DFT results

Within PBE, the (10-11) surface plane of barium gold silicide BaAuSi in P-6m2 is found to have a surface formation energy of 0.55 J/m².
Within r2SCAN+rVV10, the (111) surface plane of Hf<sub>2</sub>ReCu intermetallic in Fm-3m is found to have a surface formation energy of 2.42 J/m².
Within r2SCAN, the (021) surface plane of HfZr<sub>2</sub> intermetallic in Cmcm is found to have a surface formation energy of 1.81 J/m².
The (0001) surface plane of MgAu<sub>3</sub> intermetallic in P6<sub>3</sub>/mmc was studied in r2SCAN, where its surface formation energy equals 0.92 J/m².
The (10-10) surface of δ-AuSn in P63/mmc was studied in PBE, where its surface formation energy equals 0.53 J/m².
The (0001) surface plane of titanium mercury nitride Ti<sub>2</sub>Hg<sub>4</sub>N in P-3m1 was studied in r2SCAN, where its surface formation energy equals 0.32 J/m².
Within r2SCAN, the (211) surface of Re3P7 in Im-3m is found to have a surface formation energy of 0.89 J/m².
The (111) surface of ScAg2In in Fm-3m was studied in PBE, where its surface formation energy equals 1.08 J/m².
The (110) surface plane of PdBi<sub>2</sub> intermetallic in Fm-3m was studied in r2SCAN+rVV10, where its surface formation energy equals 0.74 J/m².
Within r2SCAN, the (0001) surface plane of actinium palladium germanide AcPdGe in P-6m2 is found to have a surface formation energy of 1.27 J/m².
The (001) surface of Th2GeSi3 in Imm2 was studied in r2SCAN+rVV10, where its surface formation energy equals 0.92 J/m².
Within r2SCAN, the (10-11) surface plane of barium copper silicide BaCuSi in P6<sub>3</sub>/mmc is found to have a surface formation energy of 0.78 J/m².
Within r2SCAN+rVV10, the (01-11) surface of silver subfluoride (Ag2F) in P-3m1 is found to have a surface formation energy of 0.83 J/m².
Within r2SCAN, the (111) surface plane of lanthanum platinum silicide LaPt<sub>2</sub>Si<sub>2</sub> in P4/nmm is found to have a surface formation energy of 1.32 J/m².
The (0001) surface plane of PtBe intermetallic in P6<sub>3</sub>/mmc was studied in PBE, where its surface formation energy equals 1.83 J/m².
Within r2SCAN+rVV10, LaSbS(110) in I4/mmm is found to have a surface formation energy of 0.76 J/m².